[r2SCAN meta-GGA] monoclinic AgSnGeO5 [C2/c]: energy above the ground-state hull = 62 meV atom⁻¹, cohesive energy (E_coh) = 4.39 eV/atom, D_calc = 6.25 g/cc, DFT+SOC formation energy = -1.357 eV/atom